corundum aluminium oxide (R-3c, no. 167), Ga_i diffusion, q = +3 by HSE => migration energy (E_m) for three-dimensional transport 2.67 eV
3C-carborundum, Pt_i diffusion, q = 0 by r²SCAN (remark: this method missed its lab check) => migration energy barrier for 3D percolation 2.22 eV
polar orthorhombic hafnium dioxide (Pca2_1, no. 29), diffusion of Hf-site Nb via Hf vacancies, q = -3 by HSE (remark: The r2SCAN search in the smaller supercell gave a path whose top lies 0.3 eV above this path's highest saddle in that same cell) => migration barrier E_m in the [0 0 1] direction 2.63 eV, energy of the highest saddle point for an impurity jump 2.63 eV